Calculated properties

crystal  system  method  remark  mean polar displacement of Ti along a [Å]  mean polar displacement of Ti along b [Å]  mean polar displacement of Ti along c [Å]  ionic polarization from formal charges [μC/cm²]
anatase cell of 8 TiO$_{2}$ units with 1 Mg and 2 Sb occupying Ti positions  most stable arrangement identified, P2 cell fully relaxed at 0 GPa, ideal anatase axis convention with a ≤ b  r2SCAN+rVV10  not checked against measurements; includes local shifts around the defects  0.010  0.010  0.000  1.3